hexagonal Ti5Si3C in P63/mcm by r2SCAN -> plasma energy (a) 2.6 eV, plasma energy (c) 4.0 eV
CsCl-type LaTl in Pm-3m by PBEsol + spin-orbit coupling -> plasma energy 3.3 eV, root mean square Fermi speed 0.37 ×10⁶ m/s, states of both spins at Fermi level 0.93 per eV per atom, electron phonon coupling lambda 0.47, transport electron phonon coupling 0.68, phonon energy below which half of the transport coupling lies 4.3 meV
cubic Rh6SnSb in Fm-3m by PBEsol + spin-orbit coupling -> plasma energy 3.8 eV, root mean square Fermi speed 0.28 ×10⁶ m/s, states of both spins at Fermi level 1.07 per eV per atom, electron phonon coupling lambda 0.41, transport electron phonon coupling 0.43, phonon energy below which half of the transport coupling lies 17 meV
tetragonal LaRuGe3 in I4mm by r2SCAN -> plasma energy (a) 3.5 eV, plasma energy (c) 4.8 eV
tetragonal VSiAs in P4/nmm by r2SCAN -> plasma energy 1.9 eV, root mean square Fermi speed 0.36 ×10⁶ m/s, states of both spins at Fermi level 0.16 per eV per atom, electron phonon coupling lambda 0.10, transport electron phonon coupling 0.11, phonon energy below which half of the transport coupling lies 24 meV
LaPdAu4 in P-6m2 by PBEsol + spin-orbit coupling -> plasma energy (a) 3.4 eV, plasma energy (c) 4.9 eV
Nb7P4 in C2/m by PBEsol -> plasma energy 2.6 eV, root mean square Fermi speed 0.27 ×10⁶ m/s, states of both spins at Fermi level 0.53 per eV per atom, electron phonon coupling lambda 0.54, transport electron phonon coupling 0.54, phonon energy below which half of the transport coupling lies 21 meV
rhombohedral Y5SbP4 in R-3m by r2SCAN -> plasma energy 2.3 eV, root mean square Fermi speed 0.58 ×10⁶ m/s, coupling weighted logarithmic mean phonon energy 17 meV, coupling weighted root mean square phonon energy 23 meV, lambda times mean square phonon energy 81 meV², phonon energy below which half of lambda lies 18 meV
β-molybdenum monoboride in Cmcm by r2SCAN -> plasma energy 6.9 eV, root mean square Fermi speed 0.66 ×10⁶ m/s, states of both spins at Fermi level 0.43 per eV per atom, electron phonon coupling lambda 0.57, transport electron phonon coupling 0.60, phonon energy below which half of the transport coupling lies 26 meV
tetragonal Y2IrAl4Ge2 in I4/mmm by r2SCAN -> plasma energy 3.2 eV, root mean square Fermi speed 0.59 ×10⁶ m/s, states of both spins at Fermi level 0.22 per eV per atom, electron phonon coupling lambda 0.23, transport electron phonon coupling 0.25, phonon energy below which half of the transport coupling lies 17 meV
Sr2MgAu4Al3 in P-4m2 by r2SCAN -> plasma energy (a) 5.1 eV, plasma energy (c) 3.9 eV
orthorhombic tungsten aluminum boride in Cmcm by PBEsol + spin-orbit coupling -> plasma energy 3.2 eV, root mean square Fermi speed 0.49 ×10⁶ m/s, states of both spins at Fermi level 0.19 per eV per atom, electron phonon coupling lambda 0.25, transport electron phonon coupling 0.25, phonon energy below which half of the transport coupling lies 20 meV